Task: estimate the MACE-MPA-0 (machine-learned potential) result for CdZnSnO<sub>4</sub> (space group No. 51).
Answer: atomic volume 13.4 Å^3/atom

Task: estimate the r2SCAN result for Mn<sub>6</sub>AuGaC<sub>2</sub> (space group No. 123) (under biaxial strain of -0.5% in the (100) plane).
Answer: D(E<sub>F</sub>) 0.428 states/eV per atom, degree of spin polarisation around E<sub>F</sub> -32.41 % and maximum spin magnetic moment on a single atom 2.985 Bohr magnetons

Task: estimate the PBE result for Ge<sub>3</sub>Si (space group No. 160) (under biaxial strain of -1.2% in the (11-20) plane) (remark: without LO-TO splitting).
Answer: highest phonon wavenumber at q = 0 (without LO–TO splitting) 393 cm-1

Q: What does GLLB-SC give for Cd<sub>6</sub>SSe<sub>5</sub> (space group No. 156)?
A: The calculated energy gap is 1.42 eV.

Task: estimate the vdW-DF-cx result for an isolated sheet of ZrSeTe (under an in-plane biaxial strain of -3%) (remark: doubtful).
Answer: workfunction 4.84 eV

Q: What does r2SCAN give for CsCl-type FeAl (+2% uniaxial strain parallel to [001]) (remark: without LO-TO splitting)?
A: The highest phonon wavenumber at q = 0 (without LO–TO splitting) is 399 cm-1.

Q: What does GFN1-xTB (tight binding) give for Ga3AlO6 (space group Cm) (+1% biaxial strain in the (001) plane)?
A: The atomic volume is 11.2 Å^3/atom.

Q: What does MACE-MPA-0 (machine-learned potential) give for AuInCr<sub>4</sub>Se<sub>8</sub> (space group No. 216)?
A: The Hill shear modulus is 18.02 GPa, the E<sub>VRH</sub> is 49.52 GPa, the elastic stiffness coefficient c<sub>11</sub> is 80.43 GPa, the elastic stiffness coefficient c<sub>12</sub> is 57.73 GPa and the elastic stiffness coefficient c<sub>44</sub> is 24.58 GPa.